Simulation summary

Calculations on the first transition state in the aqueous oxidation of the Ge-Si bond of GeH2(SiH3)-SiH3 (a cluster model of SiGe) by HO2⁻ (3 further explicit waters, etchant at 1 mol/L, multistep oxidation; at this point: Si-O forms) with B3LYP-D4/C-PCM yield a Ge–Si distance to the leaving group of 2.384 angstrom and a magnitude of the imaginary vibrational frequency of 43 cm-1.
With B3LYP-D4/C-PCM, we obtain for the first transition state in the aqueous oxidation of the Ge-Si bond of Ge(GeH3)2(OH)-SiH3 (a cluster model of SiGe) by peracetic acid (3 further explicit waters, etchant at 1 mol/L, multistep oxidation; at this point: Si-O forms) (remark: the vibrations don't confirm a saddle) a Ge–Si distance to the leaving group of 2.395 angstrom and a magnitude of the imaginary vibrational frequency of 26 cm-1.
Calculations on the first transition state in the aqueous oxidation of the Ge-Si bond of GeH(SiH3)(OH)-SiH3 (a cluster model of SiGe) by peracetic acid (3 further explicit waters, etchant at 1 mol/L, multistep oxidation; at this point: Si-O forms) with B3LYP-D4/C-PCM yield a Ge–Si distance to the leaving group of 2.400 angstrom and a magnitude of the imaginary vibrational frequency of 40 cm-1.
Calculations on the first intermediate in the aqueous cleavage of the Ge-Si bond of Ge(SiH3)2(OH)-SiH3 (a cluster model of SiGe) by F⁻ (3 further explicit waters, etchant at 1 mol/L, associative path; at this point: adduct) with B3LYP-D4/C-PCM yield a Ge–Si distance to the leaving group of 2.386 angstrom, a new Ge–F bond length of 2.299 angstrom and an entering group–reaction centre–leaving group bond angle of 81 degrees.
With B3LYP-D4/C-PCM, we obtain for the fourth transition state in the aqueous oxidation of the Ge-Si bond of Ge(OH)2F-SiH3 (a cluster model of SiGe) by HO2⁻ (3 further explicit waters, etchant at 1 mol/L, multistep oxidation; at this point: Si-O forms and 2 H transfers) a Ge–Si distance to the leaving group of 4.123 angstrom and a magnitude of the imaginary vibrational frequency of 772 cm-1.
With B3LYP-D4/C-PCM, we obtain for the intermediate in the aqueous cleavage of the Ge-Si bond of Ge(OSiH3)3-SiH3 (a cluster model of SiGe under its native oxide) by F⁻ (3 further explicit waters, etchant at 1 mol/L, associative path; at this point: adduct) a Ge–Si distance to the leaving group of 2.381 angstrom, a new Ge–F bond length of 2.038 angstrom and an entering group–reaction centre–leaving group bond angle of 84 degrees.
With B3LYP-D4/C-PCM, we obtain for the fourth transition state in the aqueous oxidation of the Ge-Si bond of Ge(SiH3)(OH)2-SiH3 (a cluster model of SiGe) by H2O2 with F⁻ (3 further explicit waters, etchant at 1 mol/L, its parts already together, multistep oxidation; at this point: Ge-O forms, O-O breaks and 2 H transfers) a Ge–Si distance to the leaving group of 2.997 angstrom, a magnitude of the imaginary vibrational frequency of 334 cm-1, an internuclear distance of the nascent Ge–O bond of 2.525 angstrom and a ∠(incoming group···central atom–leaving group) of 35 degrees.
Calculations on Ge(OH)2F-SiH3 (SiGe cluster model) + H2O at TS1 of aqueous Ge-Si bond cleavage (3 further explicit waters, in pure water, associative path; at this point: Ge-O forms and 2 H transfers) with B3LYP-D4/C-PCM yield a Ge–Si distance to the leaving group of 2.393 angstrom, a magnitude of the imaginary vibrational frequency of 505 cm-1, an internuclear distance of the nascent Ge–O bond of 1.962 angstrom and a ∠(incoming group···central atom–leaving group) of 98 degrees.
Calculations on the first intermediate in the aqueous cleavage of the Ge-Si bond of Ge(SiH3)(OH)2-SiH3 (a cluster model of SiGe) by HF2⁻ with NH4⁺ (3 further explicit waters, etchant at 1 mol/L, its parts already together, associative path; at this point: adduct) with B3LYP-D4/C-PCM yield a Ge–Si distance to the leaving group of 2.390 angstrom, a new Ge–F bond length of 2.290 angstrom and an entering group–reaction centre–leaving group bond angle of 80 degrees.
With ωB97X-D3(BJ), we obtain for gaseous Ge(SiH3)⁺ (singlet, cation of: (silyl)germanium) an interatomic distance d(Ge-Si) of 2.452 angstrom.
With B3LYP-D4/C-PCM, we obtain for the first transition state in the aqueous oxidation of the Ge-Si bond of Ge(SiH3)(OH)2-SiH3 (a cluster model of SiGe) by H2O2 (1 further explicit water, etchant at 1 mol/L, multistep oxidation; at this point: Si-O forms and 2 H transfers) a Ge–Si distance to the leaving group of 2.429 angstrom and a magnitude of the imaginary vibrational frequency of 701 cm-1.
With B3LYP-D4/C-PCM, we obtain for the transition state in the aqueous cleavage of the Ge-Si bond of GeH2-Si on an edge of a ten-atom cage cut from silicon and capped with H, as on a (100) face, with Si elsewhere (a cluster model of SiGe) by HF (3 further explicit waters, etchant at 1 mol/L, direct path with no adduct; at this point: Ge-F forms, Ge-Si breaks and 4 H transfers) a Ge–Si distance to the leaving group of 3.367 angstrom, a magnitude of the imaginary vibrational frequency of 964 cm-1, an internuclear distance of the nascent Ge–F bond of 1.873 angstrom and a ∠(incoming group···central atom–leaving group) of 173 degrees.
With B3LYP-D4/C-PCM, we obtain for the third transition state in the aqueous cleavage of the Ge-Si bond of Ge(OH)3-SiH3 (a cluster model of SiGe) by water (3 further explicit waters, in pure water, associative path; at this point: 2 H transfers) a Ge–Si distance to the leaving group of 4.501 angstrom and a magnitude of the imaginary vibrational frequency of 404 cm-1.
Calculations on the first TS in the aqueous-phase, NH3-promoted hydrolysis of the Ge-Si bond of SiGe modeled as the cluster Ge(SiH3)(OH)2-SiH3 (3 further explicit waters, etchant at 1 mol/L, associative path; at this point: Ge-O forms and H transfer) with B3LYP-D4/C-PCM yield a Ge–Si distance to the leaving group of 2.392 angstrom, a magnitude of the imaginary vibrational frequency of 539 cm-1, an internuclear distance of the nascent Ge–O bond of 2.558 angstrom and a ∠(incoming group···central atom–leaving group) of 78 degrees.
With B3LYP-D4/C-PCM, we obtain for the transition state in the aqueous cleavage of the Ge-Si bond of Ge(SiH3)F2-SiH3 (a cluster model of SiGe) by HF (3 further explicit waters, etchant at 1 mol/L, direct path with no adduct; at this point: Ge-F forms, Ge-Si breaks and 3 H transfers) a Ge–Si distance to the leaving group of 3.360 angstrom, a magnitude of the imaginary vibrational frequency of 440 cm-1, an internuclear distance of the nascent Ge–F bond of 1.773 angstrom and a ∠(incoming group···central atom–leaving group) of 88 degrees.
With B3LYP-D4/C-PCM, we obtain for the third transition state in the aqueous oxidation of the Ge-Si bond of Ge(OSiH3)(SiH3)2-SiH3 (a cluster model of SiGe under its native oxide) by HO2⁻ (3 further explicit waters, etchant at 1 mol/L, multistep oxidation; at this point: Ge-O forms, Ge-Si breaks, O-O breaks and H transfer) a Ge–Si distance to the leaving group of 2.840 angstrom, a magnitude of the imaginary vibrational frequency of 82 cm-1, an internuclear distance of the nascent Ge–O bond of 2.690 angstrom and a ∠(incoming group···central atom–leaving group) of 36 degrees.